First-principles data

- SiH$_{4}$ in No. 63: DFT-r2SCAN D(E) averaged from about 0.2 eV below to about 0.2 eV above E$_{F}$ 0.129 states/eV per atom